formula	system	functional	remark	result
the aqueous cleavage of the Si-O bond of Si(CH(CH3)2)(OH)2-OSiH3 (a cluster model of a low-k film or a silane's monolayer) by water (helped by H3PO4)	3 further explicit waters, etchant at 1 mol/L, associative path	ωB97M-V/SMD//B3LYP-D4	this method missed its lab check	Gibbs energy barrier at 25 °C (largest rise from the reactants or any minimum reached first) 100.3 kJ/mol; log10 of the Eyring rate per bond in s⁻¹ (25 °C, 1 mol/L of etchant) -4.8; log10 of the second-order Eyring rate constant per bond in L mol⁻¹ s⁻¹ (25 °C, dilute limit) -4.8
aqueous cleavage of the Si-Si bond of Si(OSiH3)2(SiH3)-SiH3 (a cluster model of silicon under its native oxide) by water	associative mechanism in pure water, 3 extra explicit H2O, alternative to the lowest-energy path found	r²SCAN-D4/SMD//B3LYP-D4	this method missed its lab check	Gibbs energy barrier at 25 °C (largest rise from the reactants or any minimum reached first) 89.4 kJ/mol
Ge-Ge bond cleavage by HF in the germanium cluster model GeH(GeH3)(OH)-GeH3 in water	3 additional explicit waters, etchant concentration 1 mol/L, direct mechanism with no adduct formation, alternative to the lowest-energy path located	ωB97M-V/SMD//B3LYP-D4	this method missed its lab check; ωB97M-V's barriers for Ge and SiGe are far above those from measured etch rates	Gibbs energy barrier at 25 °C (largest rise from the reactants or any minimum reached first) 137.2 kJ/mol
aqueous-phase reaction of HF2⁻ with SiH2(SiH3)-SiH3 (Si cluster model) that breaks the Si-Si bond	extra explicit waters: 3, etchant: 1 M, mechanism: associative, path: alternative to the lowest found	r²SCAN-D4/SMD//B3LYP-D4	this method missed its lab check	Gibbs energy barrier at 25 °C (largest rise from the reactants or any minimum reached first) 103.4 kJ/mol